First-principles data

InGa2AsSb2 (010) in Cm, no. 8, d_slab = 6.5 Å by r²SCAN -> mean distance to the nearest neighbour 2.556 Å, distance between the film's outermost nuclei 5.058 Å, shortest distance between two atoms 2.426 Å
thortveitite-type cobalt pyrophosphate (110), d_slab = 10.0 Å by HSE12 (remark: doubtful: it includes the strain energy of another functional's geometry) -> surface energy 0.38 J/m2
TiRu5Al4 in P4/mmm by GGA-PBEsol -> bulk modulus 222 GPa
ordered KLiS0.5Se0.5 in P4mm, no. 99, As-for-S substitution, 1 in every 4 substituted by HISS -> calculated widest gap near the Fermi level 1.744 eV, calculated gap between filled and empty levels 1.235 eV, net spin moment of the cell 1 μB, largest spin moment on one atom 0.482 μB
lanthanum hafnium arsenide (LaHfAs2) in R-3m, no. 166 by r²SCAN -> density of states within about 0.2 eV of the Fermi level 0.382 states/eV per atom, mean Fermi velocity 6.360 10⁵ m/s
TiSnS3Se in Pm, no. 6, sheet, 1 layer thick by rev-vdW-DF2 -> formation energy -0.80 eV/atom
Pd2AuSn4 in C2/m, (110) surface, 11.2 Å film by SG4 -> density of states within about 0.2 eV of the Fermi level 0.418 states/eV per atom
ruthenium platinum oxide (RuPtO4) in P21/c, no. 14, neutral N interstitial, 24-atom supercell, referenced to the pure elements by r²SCAN -> formation energy 3.57 eV
orthorhombic lanthanum tantalate, Pd-for-Ta substitution, dopant: Pd, 12.5% by WC (remark: doubtful: the cells may be in different spin or electronic states, so their differences needn't come from the stated change) -> largest spin moment on one atom 0.548 μB
Ag2SnSe2Te in Cm, no. 8, As-for-Te substitution, 1 in every 6 substituted by optB88-vdW (remark: doubtful: it includes the strain energy of another functional's geometry) -> substitution energy 0.54 eV
Au5Ag2Al intermetallic in Pbam, no. 55, (100) surface, d_slab = 14.0 Å by GGA-PBEsol -> surface energy 1.16 J/m2
ordered Sn0.5Ge0.5Se in P21/c, no. 14, neutral O interstitial, calculated in a cell of 32 atoms by r2SCAN+rVV10 -> largest shift of a host atom 1.098 Å